Q: What does r2SCAN+rVV10 give for ordered W0.5Mo0.5O3 [Pmn2_1]?
A: The m_e* is 0.82 m_0.

Task: estimate the GFN1-xTB (tight binding) result for ordered W0.5Mo0.5SSe [Pm] (+2% biaxial strain in the (001) plane).
Answer: m_e* 0.88 m_0

Q: What does PBE give for BaSrOTe [P4/mmm]?
A: The m_e* is 0.32 m_0.

Task: estimate the PBE result for MgCdS2 [R3m] (+1% biaxial strain in the (0001) plane).
Answer: m_e* 0.19 m_0

Task: estimate the PBEsol result for ordered SnZr0.5Ti0.5O3 [Pmm2] (remark: doubtful).
Answer: m_e* 0.32 m_0

Q: What does PBE+D3(BJ) give for ordered WSe1.5Te0.5 [P3m1]?
A: The m_e* is 0.45 m_0.

Q: What does PBE give for Li7TaO6 [R3] (-0.75% uniaxial strain along [1-100]) (remark: doubtful)?
A: The m_e* is 2.42 m_0.

Task: estimate the LDA result for zincblende Si0.5Ge0.5 (-2% uniaxial strain along [111]) (remark: doubtful: the k-points may have missed a band edge, or a crossing of bands).
Answer: m_e* 0.27 m_0

Task: estimate the GLLB-SC result for CdO2Pb [P4mm] (at 4.5 GPa).
Answer: m_e* 0.68 m_0

Task: estimate the rev-vdW-DF2 result for ordered GeSe0.75Te0.25 [Pm].
Answer: m_e* 0.24 m_0

Task: estimate the PBEsol result for ordered In0.5Ga0.5AlO3 [Cm] (+1.5% biaxial strain in the (100) plane).
Answer: m_e* 0.29 m_0

Q: What does PBEsol give for AlGa2N3 [P6_3mc] (+2.25% shear strain between [0001] and [11-20])?
A: The m_e* is 0.21 m_0.

Q: What does LDA give for ordered Cs2Sn0.5Ge0.5Cl6 [R-3m]?
A: The m_e* is 0.57 m_0.

Task: estimate the r2SCAN result for O2Ti [P3_221].
Answer: m_e* 1.23 m_0
As measured, O2Ti (anatase, I41/amd) has an electron mass of 1 m_e (smallest effective mass, slightly oxygen-deficient).

Task: estimate the r2SCAN result for AlN [F-43m] (at 3 GPa).
Answer: m_e* 0.37 m_0

Task: estimate the PBEsol result for KS3Ta [R3c].
Answer: m_e* 0.80 m_0

Task: estimate the optB88-vdW result for W2Mo2SeTe7 [P3m1].
Answer: m_e* 0.53 m_0

Task: estimate the PBE result for zincblende BeS (-3% uniaxial strain along [001], other dimensions held).
Answer: m_e* 0.38 m_0

Task: estimate the PBEsol result for K6NbVSe8 [R3].
Answer: m_e* 1.22 m_0

Q: What does PBE give for ordered Mg0.8Cd0.2O [R-3m]?
A: The m_e* is 0.39 m_0.

Task: estimate the revTPSS result for Li2O6SnTe [R3].
Answer: m_e* 0.44 m_0

Q: What does PW91 give for ordered GaP0.25As0.75 [R3m]?
A: The m_e* is 0.03 m_0.
In experiments on GaP0.25As0.75 (alloy, F-43m), the electron mass is 0.15 m_e (5.7e+18 carriers per cm³, 300 K, n-type, reflectivity and Faraday rotation).

Q: What does PBEsol give for Sc3InAlN5 [I4mm] (+2% biaxial strain in the (110) plane) (remark: doubtful: the gap is so narrow that the bands may be inverted)?
A: The m_e* is 0.24 m_0.

Q: What does MS2 give for Cs2F6Si [Fm-3m]?
A: The m_e* is 0.52 m_0.

Task: estimate the rev-vdW-DF2 result for CdCl4Sn [C2/m] (on the lattice of PbSnCl4).
Answer: m_e* 0.92 m_0

Q: What does PBEsol give for a freestanding sheet of ordered MoS0.5Se1.5?
A: The m_e* is 0.59 m_0.

Q: What does GLLB-SC give for Ga3Al2P4As [Cm] (+3% uniaxial strain along [001], other dimensions held) (remark: doubtful)?
A: The m_e* is 0.38 m_0.

Q: What does PBEsol give for ordered Sc0.75In0.25N [R-3m] (-1.5% uniaxial strain along [0001])?
A: The m_e* is 0.42 m_0.

Task: estimate the PBEsol+D3(BJ) result for ordered Cd0.25Hg0.25Zn0.5S [P3m1].
Answer: m_e* 0.12 m_0

Q: What does PBEsol give for O6PPb2Ta [Amm2]?
A: The m_e* is 0.48 m_0.

Task: estimate the PW91 result for ordered Sn0.5Ge0.5Se0.25Te0.75 [Cm] (remark: doubtful: the gap is so narrow that the bands may be inverted).
Answer: m_e* 0.21 m_0

Q: What does LDA give for Mg2GaAl3O8 [C2/m] (-2.4% biaxial strain in the (100) plane)?
A: The m_e* is 0.34 m_0.